Simulation summary

| compound | symmetry | system | method | remark | result | lab value |
|---|---|---|---|---|---|---|
| Pt2GeBi | Pbcm | (010) surface, 3.6 Å film | r2SCAN | doubtful: it includes the strain energy of another functional's geometry | surface formation energy 0.74 J m-2 | - |
| Hf3NbMo2N6 | R3, No. 146 | Ta substituting for Nb, 1-in-4 replacement | r2SCAN+SOC | - | density of states within about 0.4 eV of the Fermi energy 0.267 states/eV per atom | - |
| LaPdSn2 | Cmcm | - | r2SCAN | - | ΔE_f -0.85 eV atom⁻¹ | - |
| Ir2NiO6 | P4_2/mnm, No. 136 | - | PBEsol | - | bulk modulus K 250 GPa | - |
| Nb4ZnSi | P4/mcc, No. 124 | neutral vacant Nb site, 24-atom cell, μ_i = μ_i(pure element) | r2SCAN | - | formation enthalpy 3.40 eV | - |
| LiMnPO5 | P-1, No. 2 | - | LDA+U | - | maximum spin magnetic moment on a single atom 2.780 μ_B | - |
| TiSn2S6 | - | 2D slab | TM | - | ionisation energy 6.83 eV | - |
| BaPt2Ga2 | I4/mmm, No. 139 | K substituting for Ba, 1-in-5 replacement | r2SCAN+SOC | - | density of states within about 0.4 eV of the Fermi energy 0.488 states/eV per atom | - |
| Pt6SnPb | P4/mmm, No. 123 | - | rSCAN | - | density of states within about 0.4 eV of the Fermi energy 0.321 states/eV per atom | - |
| Ca2RhIn3 | P63/mmc | neutral Rh vacancy, 36-atom cell | r2SCAN | - | average displacement of first-nearest-neighbor atoms away from the defect site 0.055 Å; displacement d_max of the most displaced host atom 0.068 Å | - |
| MoSeTe | Pnnm, No. 58 | - | r2SCAN+D3(BJ) | - | harmonic average of the effective mass of holes over crystal directions 1.168 m₀ | - |
| PbFCl-type BiOBr | - | 2D slab, 1-layer slab | r2SCAN+D3(BJ) | - | ionisation energy 7.56 eV | BiOBr (P4/nmm): ionisation energy = 5.94 eV (as-prepared powder, UPS) |
| La2AgSi2 | C2/m, No. 12 | - | HSE06 | - | density of states within about 0.4 eV of the Fermi energy 0.471 states/eV per atom | - |
| rutile VO2 | P42/mnm | (110) surface, 9.6 Å film | r2SCAN | - | total magnetic moment per atom 0.33 Bohr magnetons per atom | - |
| Ni3Au2CuSn6 (11-20) | P-31m, No. 162 | 7.0 Å thin film | r2SCAN | - | density of states within about 0.2 eV of the Fermi energy 0.530 states/eV per atom | - |
| WMo4Si3 | I4/mcm | (101) surface, 10.9 Å film | PBEsol | - | density of states within about 0.2 eV of the Fermi energy 0.752 states/eV per atom | - |
| Fe4ZnGaC2 | P-6m2, No. 187 | neutral vacant Zn site, cell size N_atoms = 32 | PBEsol+DMFT | - | max. long-lived d moment (PM state) 1.041 μ_B; largest unscreened (instantaneous) d-shell local moment 1.939 μ_B | - |
| Hf3Zn3N | Fd-3m | - | WC | - | density of states within about 0.4 eV of the Fermi energy 0.589 states/eV per atom | - |
| VNCl4 | P-1, No. 2 | neutral N self-interstitial, cell size N_atoms = 36 | DD-r2SCANH | - | calculated maximum gap around the Fermi energy 3.230 eV; calculated occupied-unoccupied gap 3.230 eV; net spin magnetization integrated over the cell 3 μ_B; maximum spin magnetic moment on a single atom 1.728 μ_B | - |
| MgV6P4 | P-6m2, No. 187 | Se substituting for P (6-fold site), 1-in-12 replacement | r2SCAN | - | unit-cell parameter a 7.281 Å; unit cell dimension c 3.279 Å; ⟨d⟩ from the doped site to its 6 NNs 2.510 Å; volumetric strain based on volume per atom 0.822 % | - |
| Mg4ZnCdO6 | Pm, No. 6 | - | optPBE-vdW | - | mean atomic volume 10.5 Å³/atom | - |
| D022 TiAl3 | I4/mmm, No. 139 | As substituting for Al (site 1 of 2), 1-in-27 replacement | MACE-MPA-0 (machine-learned potential) | - | substitutional energy 0.02 eV | - |
| LaAgSeTe (11-20) | R-3m, No. 166 | 11.8 Å thin film | mBEEF | - | CBM depth below vacuum 2.95 eV | - |
| AuCu2AlS4 | I-42m, No. 121 | neutral S antisite on the Au site, 32-atom cell, μ_i = μ_i(pure element) | r2SCAN | - | formation enthalpy 1.35 eV | - |
| TaNb2Ru5 (100) | Pbam, No. 55 | 10.8 Å thin film | r2SCAN+SOC | - | electron work function 4.13 eV | - |
| W2Rh3Zn (110) | P4/mmm, No. 123 | 7.8 Å thin film | r2SCAN | - | calculated energy band gap 0.00 eV | - |
| Zn5S2SeTe2 | Cm | - | HSE06 | - | shortest interatomic distance 2.341 Å | - |
| CuSbF6 | Fm-3m, No. 225 | - | r2SCAN | - | unit-cell parameter a 8.065 Å | - |
| HgZn2S2Se | P3m1, No. 156 | neutral vacant Se site (next to 1 Hg and 3 Zn), 36-atom cell, μ_i = μ_i(pure element) | PET-MAD-S 1.6 (machine-learned potential) | - | formation enthalpy 2.46 eV | - |
| Cu3In2 | P-3m1, No. 164 | neutral vacant Cu site (11-fold site), 45-atom cell, Cu-rich growth conditions | r2SCAN | - | formation enthalpy 0.29 eV | - |
| AuHgS | C2/m, No. 12 | - | PBEsol | - | calculated lowest direct band-gap energy E_dir 0.382 eV | - |
| Na2HgF4 (001) | C2/m, No. 12 | 5.1 Å thin film | PBEsol | - | CBM depth below vacuum 3.86 eV | - |